First-principles data

Q: What does harmonic transition-state theory on RPBE//rev-vdW-DF2 give for the reaction H$_{2}$* + I* → HI* + H* on Al/Sc-terminated Al$_{3}$Sc(111) (remark: a lower path, on which other bonds change too, may exist)?
A: The log10 of the forward rate constant in s⁻¹ (200 °C, per site at unit coverages) is -2.6, the log10 of the forward rate constant in s⁻¹ (300 °C, per site at unit coverages) is 0.0, the log10 of the forward rate constant in s⁻¹ (400 °C, per site at unit coverages) is 1.9 and the log10 of the backward rate constant in s⁻¹ (300 °C, per site at unit coverages) is 10.0.

Q: What does optB88-vdW//rev-vdW-DF2 give for the nickel monosilicide (110) surface [Pnma] (outer planes as cut: Si/Ni2/Si/Si at depths of 0.0/0.5/1.0/1.4 Å, axes: 5.2 × 3.4 × 5.6 Å) (remark: not checked against measurements)?
A: The surface energy is 1.96 J/m2.

Task: estimate the r2SCAN+rVV10 result for CN bound to hydroxylated α-Al$_{2}$O$_{3}$(0001), areal density of bridging OH 15.3/nm² (intact molecule, surface coverage 0.73 nm^-2).
Answer: net Bader charge on the adsorbate -0.34 e, vacuum level shift on adsorption 0.83 eV and magnitude of the adsorbate's Hirshfeld spin moment 0.60 μB

Q: What does optB88-vdW on rev-vdW-DF2 geometries give for an ordered monolayer of the thiol C18H38S (R-SH → RS* + ½ H2, R = octadecyl) on bare TiN(100) surface (molecular coverage 4.48 nm⁻², 2 per periodic cell) (remark: not checked against measurements; noisy by about 0.05 eV)?
A: The work function of the uncoated surface is 3.19 eV.

Q: What does rev-vdW-DF2 on r2SCAN+rVV10 geometries give for one Ca atom on a free-standing trigonal-prismatic (1H) MoSe$_{2}$ monolayer missing one Se atom from its upper face (remark: the same calculation in r2SCAN+rVV10 missed its lab check)?
A: The binding energy (at its deepest site, against the free atom, positive if bound) is 3.36 eV and the energy relative to the free atom (at the transition state for passing through) is 2.04 eV.

Task: estimate the scalar-relativistic r2SCAN result for an isolated pair of neutral S and Pb atoms (lowest electronic state found, spin-unrestricted).
Answer: net number of unpaired spins (1.3 Å apart) 0.00, net number of unpaired spins (1.4 Å apart) 0.00, net number of unpaired spins (1.5 Å apart) 0.00, net number of unpaired spins (1.6 Å apart) 0.00, net number of unpaired spins (1.8 Å apart) 0.00 and net number of unpaired spins (2 Å apart) 0.00

Task: estimate the LAK + Landauer transport result for the C dopant at a symmetric tilt grain boundary in bcc Mo (Σ17, boundary plane (530), rotation axis [001]) (interstitially segregated, 3.46 solute atoms per square nanometre) (remark: the same calculation in r2SCAN missed its lab check on pure metals' clean boundaries; the solute changed the boundary's structure; may not be converged).
Answer: specific resistance added to the clean boundary's -0.063 fΩ m², specific resistance 0.874 fΩ m², mean electron reflection probability 50.3 % and Landauer conductance per area 0.5752 ×10¹⁵ S/m²

Q: What does r2SCAN ΔSCF on r2SCAN+rVV10 geometries give for an N atom (in H4NSi; bonded to 2 H and Si; accepting an H bond from O) of the adsorbed product of the step O-SiH2(NEt2)* + NH3 → O-SiH2(NH2)* + HNEt2 (earlier: SiH2(NEt2)2 binds at O-H and loses NEt2 as HNEt2) on α-cristobalite SiO$_{2}$(101) surface with 4.9 single silanol groups per nm² (surface concentration Γ = 0.61 nm⁻²) (remark: its lab check passed, but had no case like this; the product may have lower forms)?
A: The core-level N 1s binding energy (from the vacuum level of the adsorbate-free surface, calibrated to one measured line) is 404.89 eV.

Task: estimate the B3LYP-D4/C-PCM result for the first intermediate in the aqueous cleavage of the Si-N bond of SiH(OH)2-NHSiH3 (a cluster model of silicon nitride) by F⁻ (3 further explicit waters, etchant at 1 mol/L, associative path; at this point: adduct).
Answer: Si-N distance (bond to the leaving group) 1.754 Å, Si-F distance (new bond) 1.785 Å and angle between the new bond and the bond to the leaving group 87 degrees

Q: What does r2SCAN+rVV10 give for the band of the bend of GeH bonded to three Si (2 modes per cell) at the reacting site after the step SiH4(g) → SiH3* + H* (at neighbouring atoms of two dimers in one row (bare Ge and bare Ge)) on silicon (001) (clean, 2x1 reconstruction) (2.4 nm² supercell) (remark: the product may have lower forms)?
A: The harmonic wavenumber of the band's lowest mode is 567 cm-1 and the harmonic wavenumber of the band's highest mode is 575 cm-1.

Task: estimate the HSE06 result for a pair made of a vacant Ga site and a H interstitial in gallium nitride (charge 0, spin 1, about Cs symmetry, nucleus: Ga with 4 N at 1.93 to 1.95 Å, 1.93 Å from the atom with the most spin, mean of 2 alike, the higher in isotropic coupling's size of 2 such) (remark: the isotropic part lacks core polarization).
Answer: principal ⁶⁹Ga hyperfine value (smallest in size) -50.2 MHz, principal ⁶⁹Ga hyperfine value (middle in size) -50.7 MHz and principal ⁶⁹Ga hyperfine value (largest in size) -51.6 MHz

Q: What does r2SCAN give for a Zn atom (bonded to 4 O; 3.34 Å from the defect) at an O vacancy (charge 0; the missing O was bonded to 4 Zn; nearest metals Zn at 1.5 Å, Zn at 1.8 Å, Zn at 1.9 Å, Zn at 3.2 Å and Zn at 3.3 Å) in amorphous In-Ga-Zn oxide (In:Ga:Zn = 1:1:4) (remark: not checked against measurements; a learned potential made the glass; with the core hole its sign may differ)?
A: The initial-state Zn 1s binding-energy shift (relative to its element's mean in the defect-free film) is 0.13 eV and the initial-state Zn 1s binding-energy shift (relative to the same atom without the defect) is 0.03 eV.

Task: estimate the ωB97X-D3(BJ) result for the protonolysis reaction RhCl(CO)$_{2}$(g) + HI(g) → RhI(CO)$_{2}$(g) + HCl(g).
Answer: Rh-I distance (new bond in the first product) 2.53 Å, Rh-I Mayer bond order (new bond in the first product) 0.92, Hirshfeld charge on the Rh in the first product 0.21 e, H-Cl distance (new bond in the second product) 1.28 Å and H-Cl Mayer bond order (new bond in the second product) 0.99

Task: estimate the r2SCAN+rVV10 result for the WSi$_{2}$(110)/w-GaN(0001)/WSi$_{2}$(110) heterostructure under short-circuit boundary conditions (8 cation planes thick, tetragonal WSi2 strained to fit the film, abrupt single-domain model) (remark: this method missed its lab check; the electrode is strained by up to 6.1%; an electrode reconstructed; includes any change in the interface's bonding).
Answer: change in the electron barrier on polarization switching (pointing away from the electrode minus toward it) -0.92 eV, change in the electron barrier on polarization switching (pointing away from the electrode minus toward it, scaled to a thick film) -0.89 eV and effective screening length -0.029 Å

Q: What does LAK on r2SCAN geometries give for an H atom (neighbours Ga at 1.64 Å (which has 3 O), Zn at 1.86 Å (3 O); nearest O at 2.52 and 2.71 Å) at an O vacancy holding one H (charge +1; as H on metal; the missing O was bonded to 1 Ga and 3 Zn; nearest metals Ga at 1.8 Å, Zn at 2.1 Å, Zn at 2.3 Å, Zn at 2.8 Å and Zn at 2.9 Å) in InGaZnO$_{4}$ quenched into the amorphous state at 270 K ps⁻¹ (remark: such values missed their lab check, which had only other elements; a learned potential made the glass)?
A: The quadrupole coupling C_Q of ²H is 0.062 MHz and the field-gradient asymmetry η is 0.42.

Q: What does harmonic transition-state theory on optB88-vdW//rev-vdW-DF2 give for the reaction P2* → 2 P* on Al-terminated γ-TiAl(110) (remark: the same calculation in rev-vdW-DF2 missed its lab check on barriers)?
A: The log10 of the forward rate constant in s⁻¹ (200 °C) is 8.1, the log10 of the forward rate constant in s⁻¹ (300 °C) is 9.0, the log10 of the forward rate constant in s⁻¹ (400 °C) is 9.6 and the log10 of the backward rate constant in s⁻¹ (300 °C, per site at unit coverages) is 9.5.